First-principles data

Within transition-state theory on HSE06-D3(BJ)//r²SCAN+rVV10, MoCl5 adsorbed on a full inhibitor layer of benzotriazole (bound by benzotriazole + OH* → C6H4N3* + H2O; 2.1 per nm²), less one molecule per cell, on a-SiO2 (4.1 OH/nm²) (in-plane cell area 1.45 nm², pressure of the gas 10 Pa) (remark: not checked against measurements; one patch of a glass that a learned potential made; the reference layer relaxed to a lower form; the slab has a lower form; with estimated vibrations) is found to have a log10 of the equilibrium fractional coverage by the intact molecule at 400 °C, ignoring reactions of -6.3.
Methoxo(methyl)bis(methylcyclopentadienyl)hafnium adsorbed on a full inhibitor layer of trimethoxy(propyl)silane (bound by Si(nPr)(OMe)3 → SiC6H15O3* + ½ H2; 1.9 per nm²) on bare Ru(0001) surface (in-plane cell area 1.57 nm², pressure of the gas 10 Pa) was studied in transition-state theory on optB88-vdW//r²SCAN+rVV10 (remark: not checked against measurements; with estimated vibrations), where its log10 of the equilibrium fractional coverage by the intact molecule at 250 °C, ignoring reactions equals -6.1.